Ru at the Σ13 (320)[001] symmetric tilt grain boundary in fcc Cu, substituting on the most compressed Cu site, one solute atom per 0.69 nm² by DFT (r2SCAN) (remark: this method missed its lab check) -> segregation energy relative to a substitutional site in bulk Cu (negative = favorable segregation) 0.40 eV
indium segregated at the Cu(111)∥C-terminated 3C-SiC(-1-1-1) coincidence interface, one solute atom per 0.72 nm², with SiC strained -1.4% and -1.4% to fit a 13:9 surface-cell match at 13.9° rotation by DFT (r2SCAN) (remark: not checked against measurements; an idealized interface, with no sites tried inside the SiC) -> ΔE_seg for the most stable segregation site, bulk Cu substitutional reference (negative = attractive) -0.12 eV
Be at the coincidence interface of Cu(111) with bcc Ta(110), substituting on the most open Cu site, one solute atom per 0.78 nm², matched at 14:10 surface cells, rotated by 10.2°, Ta strained by 3.1% and -2.7% by DFT (r2SCAN) (remark: not checked against measurements; an idealized interface, with no sites tried inside the Ta) -> segregation energy relative to a substitutional site in bulk Cu (negative = favorable segregation) 0.08 eV
interfacial Mo in the Cu(111)/Ti-TiN(111) coincidence interface (Ti-terminated TiN), solute on an Cu site 1.1 Å from the interface, one per 0.66 nm², 4:3 cell match, 30° rotation, TiN strain -2.4% and -2.4% by DFT (r2SCAN) (remark: not checked against measurements; an idealized interface, with no sites tried inside the TiN) -> segregation energy relative to a substitutional site in bulk Cu (negative = favorable segregation) -0.69 eV